Q: What does transition-state theory on optB88-vdW//r²SCAN+rVV10 give for the reaction MoCl5 → MoCl5* (between the inhibitors) at a full inhibitor layer of butylamine (bound by BuNH2 → C4H10N* + ½ H2; 5.9 per nm²), less one molecule per cell, on bare Mo(110) slab (at a gas pressure of 10 Pa, in a 1.54 nm² simulation cell) (remark: not checked against measurements; from a constrained structure, not a true saddle; the adsorbed precursor is ionized, so this holds only at about one per cell; the top may be a constrained point on the way into the layer; with estimated vibrations)?
A: The log10 of the rate constant of the reaction from the adsorbed state in s⁻¹ (400 °C) is 6.3.

Q: What does transition-state theory on ωB97M-V//r²SCAN+rVV10 give for the reaction OH* + imidazole → N2C3H3* + H2O on OH-terminated amorphous HfO2 (6.7 OH nm⁻²) (at a gas pressure of 10 Pa, in a 1.19 nm² simulation cell) (remark: r2SCAN+rVV10 missed its lab check on sticking probabilities; one patch of a glass that a learned potential made; with estimated vibrations)?
A: The log10 of the rate constant of the reaction from the adsorbed state in s⁻¹ (250 °C) is 6.5.

Task: estimate the transition-state theory on rev-vdW-DF2//r²SCAN+rVV10 result for the reaction N-H* + HfI4 → N-HfI3* + HI on (0001) surface of β-Si3N4 with 6.0 OH and 6.0 NH groups per square nanometre (at a gas pressure of 10 Pa, in a 1.50 nm² simulation cell) (remark: this method missed its lab check on sticking probabilities; includes a surface proton's move; other bonds change too; the saddle may be that of another motion; the slab has a lower form; with estimated vibrations).
Answer: log10 of the rate constant of the reaction from the adsorbed state in s⁻¹ (250 °C) -6.4

Q: What does transition-state theory on optB88-vdW//r²SCAN+rVV10 give for the reaction O-[C2H5]* + MoCl5 → O-MoCl4* + [C2H5]Cl at a full inhibitor layer of iodoethane (bound by EtI + H* → C2H5* + HI; 4.5 per nm²) on OH-terminated amorphous Al2O3 (7.2 OH nm⁻²) (at a gas pressure of 10 Pa, in a 1.11 nm² simulation cell) (remark: not checked against measurements; from a constrained structure, not a true saddle; one patch of a glass that a learned potential made; the slab has a lower form; with estimated vibrations)?
A: The log10 of the rate constant of the reaction from the adsorbed state in s⁻¹ (400 °C) is -8.6.